Calculations on rhombohedral Ag<sub>3</sub>VSe<sub>3</sub>S (R3m) with HSE06 yield a calculated minimum direct band gap of 1.85 eV and a calculated fundamental gap including spin–orbit effects of 1.53 eV.
With HSE06, we obtain for SnN2F2 (Cm) a calculated minimum direct band gap of 4.78 eV, a calculated fundamental gap including spin–orbit effects of 4.06 eV and a calculated smallest same-k valence-to-conduction gap with SOC of 4.76 eV.
With HSE06, we obtain for 6H-perovskite Ba3DyRu2O9 (remark: 4f levels left out) a calculated minimum direct band gap of 1.72 eV.
Calculations on CaSn(OH)2Br2 (P3m1) with HSE06 yield a calculated minimum direct band gap of 4.20 eV, a calculated fundamental gap including spin–orbit effects of 3.15 eV and a calculated smallest same-k valence-to-conduction gap with SOC of 4.02 eV.
With GW (G0W0 from r2SCAN), we obtain for Ca2Ni3O8 (C2/m) a calculated minimum direct band gap of 2.08 eV, a renormalisation factor Z at the valence-band maximum of 0.66 and a Z<sub>CBM</sub> of 0.67.
Calculations on Tl3PuS3 (P21/m) with HSE06 yield a calculated minimum direct band gap of 1.45 eV.
Calculations on monoclinic Sr<sub>3</sub>In<sub>2</sub>As<sub>4</sub> (C2/c) with HSE06 yield a calculated minimum direct band gap of 1.23 eV and a calculated fundamental gap including spin–orbit effects of 1.20 eV.
Calculations on tetragonal AgBiF<sub>4</sub> (P4/mmm) with HSE06 yield a calculated minimum direct band gap of 3.91 eV, a calculated fundamental gap including spin–orbit effects of 3.27 eV and a calculated smallest same-k valence-to-conduction gap with SOC of 3.33 eV.
Calculations on orthorhombic RbNaAu<sub>2</sub>Se<sub>2</sub> (Amm2) with HSE06 yield a calculated minimum direct band gap of 2.84 eV, a calculated fundamental gap including spin–orbit effects of 2.24 eV and a calculated smallest same-k valence-to-conduction gap with SOC of 2.73 eV.
With r2SCAN+rVV10, we obtain for Tl2AgBr2Cl2 (Pmm2) a calculated minimum direct band gap of 0.48 eV and a calculated fundamental gap including spin–orbit effects of 0.30 eV.
Calculations on hexagonal CeAmCl<sub>6</sub> (P-6) with r2SCAN+U yield a calculated minimum direct band gap of 0.14 eV and a calculated fundamental gap including spin–orbit effects of 0.13 eV.
With HSE06, we obtain for monoclinic AsPO<sub>4</sub> (P2<sub>1</sub>/m) a calculated minimum direct band gap of 6.28 eV and a calculated fundamental gap including spin–orbit effects of 6.13 eV.